First-principles data

Task: estimate the HSE06 ΔSCF on r2SCAN+rVV10 geometries result for a Cl atom (in Cl3Si; bonded to Si; one of 2 alike) of reacted SiCl4 (split into Cl3Si (on Hf and O) and Cl (on Hf)) on clean monoclinic HfO2(001) surface (at a coverage of 0.95/nm²) (remark: not checked against measurements; the surface is metastable, as it has a lower form; includes a rearrangement of the slab; other products may be lower).
Answer: Cl 2p3/2 binding energy shift relative to Cl bonded to Si in gas-phase SiCl4 -0.68 eV